At the DFT (r2SCAN) level, NZn3Zr3 (Fd-3m) shows a W_adh with Ru(0001) (DFT, r²SCAN) of 3.98 J/m².
At the DFT (r2SCAN) level, C3GaTi4 MAX phase shows a W_adh with Ru(0001) (DFT, r²SCAN) of 4.89 J/m² and an adhesion-to-cohesion ratio for contact with ruthenium (0001) at the r²SCAN level of 0.869.